Task: estimate the r2SCAN+rVV10 with HSE06 band edges result for C2/c Ta2O5(100) on P-43m Cu3VS4(110).
Answer: VBO (Ta₂O₅ relative to Cu₃VS₄) -3.64 eV and CBO (Ta₂O₅ relative to Cu₃VS₄) -0.96 eV

Task: estimate the r2SCAN with HSE06 band edges result for a RuB₂/AlGaN₂(101̄0) Schottky contact (remark: this method failed its lab check).
Answer: n-type SBH 1.37 eV and p-type SBH 2.81 eV

Q: What does DFT-r2SCAN give for TiSi on AlGaSb2(001)?
A: The interfacial energy is 1.37 J/m2.

Q: What does r2SCAN with HSE06 band edges give for a Nb₃Be gate electrode on a-HfO₂ (remark: a learned potential made the glass; doubtful)?
A: The p-type SBH is 4.207 eV.

Q: What does r2SCAN+rVV10 give for tetragonal AlGaAs₂(100) [zincblende (110)] grown on tetragonal CdSnP₂(110)?
A: The ideal work of adhesion is 1.83 J/m2, the min. cross-interface atomic distance is 2.34 Å and the interface dipole is -0.03 eV.

Q: What does DFT-HSE06 give for the cubic GaSb(100)/tetragonal AlInAs₂(001) [zincblende (100)] heterojunction, fit 4 (remark: not checked against measurements)?
A: The VBO (GaSb relative to AlInAs₂) is 0.89 eV and the CBO (GaSb relative to AlInAs₂) is 0.12 eV.

Task: estimate the r2SCAN+rVV10 with HSE06 band edges result for the MoSe₂/WS₂ vdW heterojunction.
Answer: CBO (MoSe₂ relative to WS₂) -0.026 eV

Q: What does r2SCAN+rVV10 give for a Cr(110)/Sr-terminated SrZrO₃(101) stack (remark: this method failed a lab check: a work of adhesion's change between two substrates)?
A: The separation work is 1.69 J/m2, the work of adhesion W_ad (at most 2γ_metal) is 1.69 J/m2 and the equilibrium contact angle is 117 degrees.

Task: estimate the r2SCAN with HSE06 band edges result for TaNi2 on α-Ga2O3(0001) (remark: this method failed its lab check).
Answer: n-type SBH 0.38 eV and p-type SBH 4.24 eV

Q: What does DFT-r2SCAN give for substitutional C on the Ge/Si site at the C49-TiSi₂(010)/Si₀.₅Ge₀.₅(001) interface (incorporated dose: 0.81x10^14 at/cm2) (remark: another sort of site lies lower; an idealized interface; this method failed its lab check)?
A: The segregation energy E_seg from the Si₀.₅Ge₀.₅ interior is -0.67 eV, the segregation energy E_seg referenced to C49-TiSi₂ bulk (negative = favors interface) is -0.64 eV and the ΔΦ_Bn (doped − undoped) is 0.00 eV.

Task: estimate the DFT-HSE06 result for interfacial indium impurity on silicon lattice sites, epitaxial NiSi₂(111) on Si(111), type A (incorporated dose: 1.95x10^14 at/cm2) (remark: an idealized interface; the same calculation in r2SCAN failed its lab check).
Answer: interfacial segregation energy (Si bulk reference) -0.98 eV, segregation energy E_seg from the NiSi₂ interior 0.04 eV, energy to move the dopant from the silicon interior to the NiSi₂ interior -1.02 eV and ΔΦ_Bn (doped − undoped) 0.07 eV

Task: estimate the DFT-r2SCAN result for TiN(111) contact to 4H-SiC(0001) with interstitial Cl at the interface (incorporated dose: 3.05x10^14 at/cm2) (remark: the contact is strongly strained; a lone dopant may differ; an idealized interface; this method failed its lab check on Si and Ge).
Answer: ΔE_seg from 4H-SiC -1.81 eV, segregation energy E_seg from the TiN interior -0.79 eV and energy of transferring the impurity from bulk 4H-SiC into bulk TiN -1.02 eV

Task: estimate the r2SCAN+rVV10 result for cubic YZn(100) grown on orthorhombic Sr₃Sn₂O₇(100).
Answer: smallest cross-interface atomic separation 2.16 Å and interface dipole 2.21 eV

Task: estimate the r2SCAN+rVV10 result for rock-salt NdTe(100) grown on orthorhombic CuSbS₂(001) (remark: this method failed a lab check: work of separation).
Answer: ideal work of separation (W_sep) 1.50 J/m2

Q: What does r2SCAN+rVV10 give for hexagonal Ho(0001) grown on trigonal Ni₂In₃(011̄1)?
A: The ideal work of separation (W_sep) is 2.70 J/m2, the smallest cross-interface atomic separation is 2.63 Å and the contact potential V_c is -0.89 eV.

Task: estimate the HSE06 + spin-orbit coupling result for an Al₀.₇₅Ga₀.₂₅N/In₀.₀₆₂₅Ga₀.₉₃₇₅N heterostructure, coherently strained to (0001)-oriented GaN.
Answer: CBO (In₀.₀₆₂₅Ga₀.₉₃₇₅N relative to Al₀.₇₅Ga₀.₂₅N) -1.076 eV, theoretical band gap of Al₀.₇₅Ga₀.₂₅N 4.544 eV and theoretical band gap of In₀.₀₆₂₅Ga₀.₉₃₇₅N 2.962 eV

Task: estimate the r2SCAN+rVV10 with HSE06 band edges result for Fm-3m TbAs(100) on R-3m Ba3As2O8(0001) (remark: this method failed a lab check: a barrier's change between two metals on one substrate; 4f levels left out).
Answer: n-type SBH 1.91 eV and p-type SBH 4.36 eV

Q: What does DFT-r2SCAN give for largely disordered BePb on amorphous HfSiO4 with 7 O/nm² between them (remark: a learned potential made the glass)?
A: The work function of the metal surface exposed by separating the interface is 4.437 eV.

Q: What does DFT-r2SCAN give for a largely disordered MoTl gate electrode on a-ZrO₂, with 4.5 O/nm² at the interface (remark: a learned potential made the glass)?
A: The work function of the metal surface exposed by separating the interface is 4.486 eV.

Q: What does r2SCAN with HSE06 band edges give for PtGa2 on GaP(110) (remark: this method failed a lab check: a barrier's change between two contacts on one III–V crystal; this method failed a lab check: a barrier's change between two nitrides or other such compounds on Si or Ge)?
A: The n-type SBH is 1.39 eV and the p-type SBH is 0.84 eV.

Q: What does r2SCAN with HSE06 band edges give for a NbW gate electrode on a-Al₂O₃ (remark: a learned potential made the glass; doubtful)?
A: The p-type SBH is 4.46 eV.

Task: estimate the DFT-r2SCAN result for a TiGa₃/AlGaN₂(0001) Schottky contact.
Answer: interfacial energy 0.98 J/m2

Q: What does a dielectric-dependent hybrid + spin-orbit coupling give for Ba0.5Pb0.5HfO3/LaSc0.5In0.5O3 on Ca0.5Pb0.5ZrO3(001)?
A: The VBO (Ba₀.₅Pb₀.₅HfO₃ relative to LaSc₀.₅In₀.₅O₃) is 0.312 eV, the theoretical band gap of Ba₀.₅Pb₀.₅HfO₃ is 4.043 eV and the theoretical band gap of LaSc₀.₅In₀.₅O₃ is 6.402 eV.

Q: What does r2SCAN+rVV10 give for 1L MoSSe (S side down) supported on Fe(110)?
A: The energy per unit area to separate the interface into unrelaxed slabs is 1.660 J/m2, the vertical separation d_z at the interface is 2.10 Å, the contact work function is 5.057 eV and the change in vacuum level upon adsorption of the 2D material is -0.784 eV.